Calculations on Ag3Ga2 (10-11) (No. 148) (12.0 Å film) with LDA (remark: doubtful: it includes the strain energy of another functional's geometry) yield a surface energy of 0.68 J/m2. Calculations on BeSnSb2 (110) (No. 122) (6.4 Å film) with PBEsol yield a surface energy of 0.70 J/m2. Calculations on ThRh2B2C (100) (No. 139) (7.7 Å film) with PBEsol yield a surface energy of 2.41 J/m2. With HSEsol, we obtain for Y2AgSe (110) (No. 63) (11.7 Å film) (remark: doubtful: it includes the strain energy of another functional's geometry) a surface energy of 1.23 J/m2. With PBEsol, we obtain for Zr2AuZn (110) (No. 123) (4.4 Å film) a surface energy of 1.71 J/m2. Calculations on Ta8Ni (110) (No. 139) (13.5 Å film) with r2SCAN yield a surface energy of 2.78 J/m2. With PBEsol, we obtain for lithium zirconium oxide (010) (No. 65) (9.5 Å film) a surface energy of 0.59 J/m2. With PBEsol, we obtain for the (111) surface of Rb2TaCl6 (Fm-3m) (23.0 Å film) a surface energy of 0.07 J/m2. Calculations on Fe10Si (100) (No. 12) (5.0 Å film) with MACE-MPA-0 (machine-learned potential) yield a surface energy of 2.79 J/m2. Calculations on Y3Pd2 (100) (No. 127) (7.7 Å film) with SevenNet-l3i5 (machine-learned potential) yield a surface energy of 0.74 J/m2. With PBEsol, we obtain for HfTa4Si3 (101) (No. 140) (6.8 Å film) a surface energy of 2.25 J/m2. Calculations on UCuGa (10-10) (No. 194) (4.0 Å film) with PBEsol yield a surface energy of 1.67 J/m2. With HISS, we obtain for CaNiSb2 (100) (No. 129) (8.6 Å film) (remark: doubtful: it includes the strain energy of another functional's geometry) a surface energy of 0.55 J/m2. With HSE06, we obtain for CaRh2GaSi (100) (No. 129) (8.2 Å film) (remark: doubtful: it includes the strain energy of another functional's geometry) a surface energy of 1.40 J/m2. With mBEEF, we obtain for TiPd4 (001) (No. 87) (7.7 Å film) (remark: doubtful: it includes the strain energy of another functional's geometry) a surface energy of 1.58 J/m2. With LDA, we obtain for CsNaTe (100) (No. 129) (7.9 Å film) (remark: doubtful: it includes the strain energy of another functional's geometry) a surface energy of 0.33 J/m2.